Simulation summary

At the r2SCAN+rVV10 level, a freestanding (101)-oriented Hf$_{0.5}$Zr$_{0.5}$O$_2$ thin film 8 cation layers thick, cut from the ferroelectric orthorhombic Pca2_1 phase (P along c, Hf/Zr alternating planes, ε$_{biax}$ = +1.5%, +P face covered by 1 OH⁻ and −P face by 1 H⁺ per 38 Å² cell) (remark: not checked against measurements) shows an average bond length of 2-fold coordinated O at the positive polar surface of 1.98 Å, an average Bader charge of 2-fold coordinated O on the positive polar surface of -1.23 e, an average bond length of 3-fold coordinated O at the positive polar surface of 2.12 Å, an average Bader charge of 3-fold coordinated O on the positive polar surface of -1.30 e, an average bond length of OH coordinated to 1 cation on the positively polarized surface of 1.94 Å and a mean Bader charge of OH ligands bound to 1 cation on the face at the positive end of the polarization of -0.63 e. At the TASK on r2SCAN geometries level, germanium (space group Fd-3m) with a substitutional beryllium concentration of 1.4×10²¹ atoms/cm³ (3.12 at.%) (neutral dopants on a regular lattice, r2SCAN cell of the dopant-free crystal, SOC off, L valley used for the CBM) (remark: not checked against measurements) shows a root-mean-square matrix element for hole scattering by dopants, multiplied by the cell volume, at wavevector transfer 0.78 Å⁻¹ and 0.40 eV from the band edge of 97 eV Å³. According to r²SCAN, Fe_Al substitutional defect at a 90° Shockley partial with As core in aluminum arsenide (space group F$\bar{4}$3m, no. 216) (Burgers vector 1/6⟨112⟩, line along ⟨110⟩, glide plane (111), core structure: glide set, with the double-period reconstruction, one defect per 16.1 Å of line) (remark: this method missed its lab check in Si; includes the potential of a charged line, which depends on the cell) has a dislocation binding energy for a Fermi level 0.78 eV above the valence band maximum, positive if attractive of 0.70 eV and a dislocation binding energy for a Fermi level 1.18 eV above the valence band maximum, positive if attractive of 0.90 eV. According to optB86b-vdW on r2SCAN geometries, dissolved Os in Al3Sc (space group Pm-3m) (rich limits set by the pure elements or spontaneous vacancies, ignoring other compounds) (remark: the same calculation in r2SCAN missed its lab check) has an equilibrium activation energy for diffusion by the Al vacancy mechanism, relative to its most stable site (Al-rich limit) of 3.65 eV and an equilibrium E$_a$ for Al-vacancy-assisted diffusion from the ground-state site, Sc-rich of 3.01 eV. According to LAK with a full core hole on r2SCAN geometries, an O atom (neighbours Zn at 1.95 Å (which has 4 O), Zn at 2.14 Å (5 O), In at 2.24 Å (5 O), In at 2.27 Å (6 O)) in amorphous oxide of In and Zn in the atomic ratio 1:3 (defect-free, melt-quenched sample 6, broadened by 1 eV, energy scale aligned to the experimental peak of ZnO) (remark: such values missed their lab check; a learned potential made the glass) has an O K-edge absorption threshold (taken at a cross-section of 0.25 Mb) of 531.50 eV, an O K-edge absorption centroid position in the 528–548 eV window of 537.90 eV, a 1st peak energy in O K-XANES (of 4 peaks) of 533.6 eV, a position of the 2nd of 4 oxygen K-edge absorption peaks of 535.0 eV, an O K-edge XAS peak energy E$_{peak}$ (3rd of 4) of 536.9 eV and an O K-edge XAS peak position (4th of 4 peaks) of 541.3 eV. According to LAK on r2SCAN geometries, an O atom (bonded to 1 In and 2 Ga at 1.83 to 2.14 Å) (the lower in coupling of 2 such) in amorphous oxide of In and Ga in the atomic ratio 1:2 (defect-free, melt-quenched sample 8) (remark: such values missed their lab check; a learned potential made the glass) has a C_Q (e²qQ/h) of ¹⁷O of 5.29 MHz. At the r2SCAN-D4/SMD//B3LYP-D4 level, aqueous H$_3$PO$_4$ etching of the Si–O bond of Si(OH)$_3$-OCH$_3$ (cluster model of deposited SiO$_2$) (3 added explicit waters, c(etchant) = 1 mol/L, along the associative path) (remark: this method missed its lab check; the change with temperature is unreliable) shows a per-bond log10 TST rate (rate in s⁻¹) for 1 M etchant at T = 80 °C of 3.0 and a per-bond log10 TST rate (rate in s⁻¹) for 1 M etchant at T = 160 °C of 2.7. At the rev-vdW-DF2 level, Zn substituting for one Al atom at a depth of 2.9 Å in Al-terminated NiAl(100) shows a height of the zinc atom over the uppermost atoms of the pristine surface of -2.85 Å, a distance of Zn from the ideal lattice position of 0.01 Å, a shortest Zn–Ni distance of 2.53 Å, a shortest Zn–Al distance of 2.79 Å, a Bader net atomic charge Q(Zn) of 0.11 e and a maximum host-atom displacement Δr$_{max}$ of 0.06 Å. According to r2SCAN on r2SCAN+rVV10 geometries, intact adsorbed iPrOH on hydroxylated monoclinic HfO2(001), with 7.6 bridging OH per nm² (coverage 0.95 per nm²) has a ΔE$_{vac}$ (adsorbate-covered minus adsorbate-free surface) of -0.69 eV. According to r2SCAN on HSE06 geometries, a vacancy on the P sublattice complexed with H at an interstitial site (V$_{P}$–H$_{i}$) in indium phosphide (charge +1, spin 1/2, about Cs symmetry, nucleus: P with 4 In at 2.55 to 2.60 Å, 2.6 Å from the atom with the most spin) (remark: this charge is never the stable one) has a site spin magnetisation (Voronoi-cell integration) of 0.048 electrons. At the PBEsol ΔSCF on HSE06 geometries level, an Al atom (bonded to 5 O at 1.77 to 2.25 Å; 3.3 Å from the defect's centre; 1.9 Å into the amorphous Al2O3 from the interface at the Ga face (0001) of Al0.25Ga0.75N) at interstitial H (charge +1; 0.7 Å into the amorphous Al2O3 from the interface at the Ga face (0001) of Al0.25Ga0.75N) in a stack of Al$_2$O$_3$ film on the Al$_{0.25}$Ga$_{0.75}$N(0001) substrate (remark: atoms' shifts narrowly missed their lab check; one small model of the interface; the glass has partly ordered; a bond of the stack has broken; the frozen core made Al's shifts 12% off in test molecules; includes this model's interface dipole) shows a ΔBE(Al 2p) vs. the interior average of defect-free Al$_{0.25}$Ga$_{0.75}$N of 1.23 eV, an initial-state contribution to the Al 2p core-level shift relative to the mean line position inside defect-free Al$_{0.25}$Ga$_{0.75}$N of 0.58 eV and an Al 2p final-state shift vs. the average peak position in the interior of the pristine Al$_{0.25}$Ga$_{0.75}$N of 0.65 eV. According to r2SCAN+rVV10, the (0001) surface of α (corundum, R-3c) Ga2O3 (at a water chemical potential of -1.5 eV relative to the isolated molecule at 0 K, lowest termination found) (remark: not checked against measurements) has a surface free energy of 1.50 J/m2 and a water uptake per unit area of 0 H2O per nm². At the r2SCAN on r2SCAN+rVV10 geometries level, a C atom (in C4H10AlO; bonded to 3 H and C; one of 2 alike) of the adsorbed product of the step Si-H* + AlMe2(OiPr) → Si-AlMe(OiPr)* + CH4 on H/Si$_{0.5}$Ge$_{0.5}$(100)-(2×1) with two H per dimer, one on each atom (adsorption density 0.82 nm⁻²) (remark: one random arrangement of the alloy; the product may have lower forms) shows a ground-state q$_{Bader}$(C) of 0.01 e, a net Bader charge of the core-ionized carbon atom, core-hole charge included of -1.11 e and a Bader electrons gained by the adsorbate upon core-hole creation (overestimates the charge transfer) of 0.11. At the HSE06 on r2SCAN geometries level, an O atom (bonded to 2 In and 2 Zn; 3.37 Å from the defect) at an O vacancy (charge 0; the missing O was bonded to 1 Ga and 2 Zn; nearest metals Ga at 1.4 Å, Zn at 1.5 Å, Zn at 2.1 Å, Zn at 3.1 Å and In at 3.5 Å) in amorphous oxide with a metal composition of In:Ga:Zn = 2:1:3 (remark: such values missed their lab check; a learned potential made the glass) shows a C_Q (e²qQ/h) of ¹⁷O of 2.00 MHz. According to r²SCAN, a Ga atom (bonded to 4 O; 3.94 Å from the defect) at an O vacancy holding one H (charge +1; as H on metal; the missing O was bonded to 2 In and 1 Zn; nearest metals In at 2.0 Å, Zn at 2.1 Å, In at 2.1 Å, Zn at 2.9 Å and Ga at 3.6 Å) in amorphous oxide with a metal composition of In:Ga:Zn = 2:1:2 (remark: such values missed their lab check; a learned potential made the glass) has a gallium-71 quadrupolar coupling C_Q of -17.4 MHz and an EFG asymmetry parameter η of 0.25. At the PBEsol on HSE06 geometries level, interstitial H (charge 0; spin moment 1 μB; 2.0 Å into the amorphous SiO2 from the interface; nearest its centre are H at 0.0 Å, H at 0.7 Å and O at 2.6 Å) in a stack of SiO$_2$-covered Si(111) (remark: atoms' shifts narrowly missed their lab check; one small model of the interface; a bond of the stack has broken) shows an initial-state O 1s BE with the defect minus that without it, for one atom 2.6 Å from the defect center of 0.00 eV, an initial-state O 1s BE with the defect minus that without it, for one atom 2.8 Å from the defect center of 0.01 eV, an initial-state O 1s BE with the defect minus that without it, for one atom 3.1 Å from the defect center of -0.01 eV, a defect-induced ΔE$_B$(O 1s) (initial state, averaged over 2 atoms 3.2 Å from the defect center) of 0.01 eV, a defect-induced initial-state Si 2p binding-energy shift for one atom 3.2 Å from the defect center (lower-valued of 2 site types at that distance) of 0.01 eV and a defect-induced chemical shift of the silicon 2p binding energy (initial state, one atom, higher-valued of 2 environments at 3.2 Å from the defect centre) of 0.13 eV. According to rev-vdW-DF2, an ordered monolayer of the alcohol C4H10O (R-OH → RO* + ½ H2, R = butyl) on (111) face of bare nickel (surface density 3.85 molecules per nm², 1 in each cell) (remark: this kind of calculation missed its lab check) has a monolayer thickness d between the uppermost atoms of the uncoated substrate and of the molecules, neglecting H of 4.6 Å. At the DD-PBE0 on HSE06 geometries level, a Mg-on-In substitution complexed with F at an interstitial site (Mg$_{In}$–F$_{i}$) in bixbyite indium oxide (space group Ia$\bar{3}$, no. 206) (charge -1, spin 1/2, on the In site with 6 O at a mean 2.18 Å, about C1 symmetry, nucleus: In with 6 O at 2.13 to 2.26 Å, 2.26 Å from the atom with the most spin) (remark: a lower, rearranged state exists; the isotropic part lacks core polarization) shows a ¹¹⁵In isotropic hyperfine constant of -71.0 MHz and a ¹¹⁵In anisotropic HF coupling A$_{aniso}$ (A∥ = A$_{iso}$ + 2A_aniso) of -2.38 MHz. At the r2SCAN+rVV10 with PBEsol's Born charges and ε∞ level, the 8-formula-unit perovskite SrZrO$_3$ cell containing 1 Sc in place of Zr and 1 H on interstitial sites (lowest-energy configuration found, zero stress, space group P1, pseudocubic axes a ≤ b ≤ c, single-domain response at 0 K and constant strain) (remark: not checked against measurements; the cell is polar, so this may be a frozen ferroelectric's response) shows a relative permittivity ε$_r$ in the c direction from the D–E chord between ±1 MV/cm of 34.7, an induced polarization P$_{ind}$ at E = 1 MV/cm (along c, stiffer polarity) of 2.98 μC/cm2, an energy storage density at 1 MV/cm in the stiffer direction along the c axis of 1.48 J/cm³, an induced dipole moment per unit volume at 1 MV/cm along +c or −c, whichever is dielectrically softer of 2.98 μC/cm2 and a U$_{stored}$ (E = 1 MV/cm, E ∥ c, softer polarity) of 1.49 J/cm³. At the r2SCAN + T-matrix and Boltzmann transport level, Na at an interstitial site (Na$_{i}$) in diamond (carbon) (-1 charge state, excluding phonon scattering by free carriers) (remark: this method missed its lab check on dopants that give free carriers; rough, as it's largely extrapolated to long waves) shows a lattice thermal conductivity (LTC) with 1 × 10^21 defects/cm^3 at T = 300 K of 167 W/mK. According to HSE06 on r2SCAN geometries, an O atom (bonded to 3 In and 1 Zn; 3.38 Å from the defect) at interstitial H (charge -1; as a hydroxyl; nearest metals Zn at 2.5 Å, Zn at 2.6 Å, Zn at 2.6 Å, In at 2.7 Å and In at 2.8 Å) in amorphous In-Zn oxide (In:Zn = 2:1) (remark: such values missed their lab check; a learned potential made the glass; it may ionize in a larger cell; metals trap two of the electrons, and in HSE06 such forms are almost never as stable as charge +1; the sign means little, as η is near 1) has a C_Q (e²qQ/h) of ¹⁷O of 1.94 MHz. At the r²SCAN level, a Ga atom (bonded to 4 O; 3.28 Å from the defect) at interstitial H (charge -1; as H on metal; nearest metals Ga at 1.7 Å, In at 1.8 Å, Ga at 2.7 Å, In at 3.1 Å and Ga at 3.3 Å) in amorphous In-Ga oxide (In:Ga = 1:1) (remark: not checked against measurements; a learned potential made the glass; usually not the lowest form at this charge; includes a lasting rearrangement of the glass; without the cell's charged background, about 0.2 eV higher per unit of positive charge; with the core hole its sign may differ) shows a Ga 1s binding energy shift in the initial-state approximation, relative to the Ga mean in the pristine film of -0.28 eV and a Ga 1s BE shift (initial state only, same atom, defective minus pristine) of 0.06 eV. According to r2SCAN+rVV10, a shorted capacitor of polar (Pca21) HfO2 (111) between Ni(111) electrodes (6 cation planes thick, fcc Ni strained to fit the film, abrupt single-domain model, polarization counted from cubic fluorite) (remark: this method missed its lab check; includes any change in the interface's bonding) has an electron barrier change ΔΦ$_n$ upon polarization switching (away from the electrode minus toward it) of -0.08 eV and an effective screening length of the metal–ferroelectric interface of -0.011 Å. At the ωB97M-V/SMD//B3LYP-D4 level, cleavage of the Ge–O bond of GeF$_3$–OSi(OH)$_3$, a molecular model of germanium silicate, by H$_2$O$_2$ in aqueous solution with retention of the O–O linkage (3 added explicit waters, c(etchant) = 1 mol/L, along the associative path) (remark: this method missed its lab check; counts from a minimum that may not be reached) shows a gas-phase electronic energy term in the Gibbs free energy barrier ΔG‡ at 25 °C of 75.0 kJ mol⁻¹, a continuum solvation term of the activation Gibbs energy ΔG‡ at 25 °C of -19.8 kJ mol⁻¹, a ZPE part of the Gibbs barrier (25 °C) of -8.3 kJ mol⁻¹, a ΔH‡_thermal (25 °C, excl. ZPE) of -0.6 kJ mol⁻¹ and an entropic contribution (−TΔS‡) to the Gibbs free energy of activation at 25 °C of 0.5 kJ mol⁻¹. According to HSE06, C_i near the a-HfO$_2$/a-InGaZn$_4$O$_7$ interface (1.1 Å into the amorphous InGaZn4O7 from interface 2, bonded to 3 O at charge +4, bonded to 1 In + 2 O at charge 0) (remark: one site in one model; one charge is only metastable; not converged with the cell's size; an unsure charge correction; its depth differs with its charge; this method missed its lab check) has an E$_t$ − E$_v$ (+4/+3), a-InGaZn$_4$O$_7$ of 4.41 eV, a depth of the (+4/+3) defect level below the conduction band edge of amorphous InGaZn$_4$O$_7$ of -1.94 eV, an E$_t$ − E$_v$ (+4/+3), a-HfO$_2$ of 4.43 eV and a depth of the (+4/+3) defect level below the conduction band edge of amorphous HfO$_2$ of 1.12 eV. According to r2SCAN+rVV10, one Kr atom in SnO$_2$ (amorphous) (at one cell's bottleneck, in a ring of 5 Sn and 5 O atoms, centred 1.56 Å from the nearest atom of the undisturbed glass, closest contact Kr to O 2.45 Å) (remark: not checked against measurements; a learned potential made the glass; bonds of the glass change; a lower path may be missing) has an activation energy for permeation, from the gas phase to the top of the easiest path through the glass of 5.97 eV, a percolation barrier for diffusion through the glass, measured from the deepest site of 3.55 eV and a ΔZPE (permeation barrier) of 0.03 eV. According to DD-PBE0 + transition-state theory with r2SCAN prefactors, oxygen vacancy in amorphous indium–gallium–zinc oxide (In:Ga:Zn atomic ratio 1:2:1) (model 3 (171 atoms/cell)) (remark: a learned potential made the glass; not checked against measurements; corrected for the glass's own relaxation) has a log10 of the Arrhenius prefactor of the diffusivity in cm²/s for charge +2 between 100 and 400 °C of -2.5. At the r²SCAN level, rhodium aluminide (space group Pm$\bar{3}$m, no. 221) (under (110)[1$\bar{1}$1] shear, all other stress components relaxed) shows an elastic strain energy per atom at a shear strain of 1.4% of 1.0 meV atom⁻¹, an elastic strain energy per atom at a shear strain of 3.5% of 5.6 meV atom⁻¹, an elastic strain energy per atom at a shear strain of 7% of 19.2 meV atom⁻¹, an elastic strain energy per atom at a shear strain of 10.5% of 38.0 meV atom⁻¹, an elastic strain energy per atom at a shear strain of 14% of 63.0 meV atom⁻¹ and an elastic strain energy per atom at a shear strain of 17.5% of 93.2 meV atom⁻¹. According to LAK on r2SCAN geometries, a Ga atom (bonded to 4 O at 1.82 to 1.88 Å) (the lower in coupling of 2 such) in amorphous oxide of In and Ga in the atomic ratio 1:5 (defect-free, melt-quenched sample 5) (remark: such values missed their lab check; a learned potential made the glass) has a gallium-71 quadrupolar coupling C_Q of 14.5 MHz. According to LDA, Ca-doped layered hexagonal ZnO (8.33% of cation sites, layers held flat) (epitaxially strained to the (0001) plane of the wurtzite phase at -2% biaxial strain, single Zn$_{44}$Ca$_4$O$_{48}$ SQS) (remark: the same calculation in HSE06 missed its lab check) has a theoretical band gap (counting any defect levels) of 1.1 eV. According to harmonic transition-state theory on optB88-vdW//rev-vdW-DF2, H$_2$* dissociation to 2 H* on CoSi$_2$(111) (Si-terminated, 9.9 Cl/nm² precoverage) (in-plane cell area 1.12 nm²) (remark: the same calculation in rev-vdW-DF2 missed its lab check on clean surfaces' barriers; the surface itself rearranges; the layer rearranges into a lower form than its reference; the layer has a lower arrangement that the search missed; the barrier may be too high, as the path starts above the reactants' lowest state; counts from the reactant's rearranged layer; the top may be too high, as its layer is in a higher form than the reactant's; may include a further rebuilding of the surface; DFT didn't follow the whole path) has a log10 of the rate constant of the forward reaction in s⁻¹ at 200 °C of -6.1, a log10 of the rate constant of the forward reaction in s⁻¹ at 300 °C of -3.2 and a log10 of the rate constant of the forward reaction in s⁻¹ at 400 °C of -1.1. At the r2SCAN+rVV10//rev-vdW-DF2 level, the reaction cyclo[CH2CHCHCHCHCH]* → C6H6* + H* on Si/Ti-terminated Ti5Si3(0001) (remark: the same calculation in rev-vdW-DF2 missed its lab check; run without spin, with rev-vdW-DF2's change with spin added; the program warned about an electronic state) shows an activation barrier relative to the adsorbed reactant of 0.67 eV.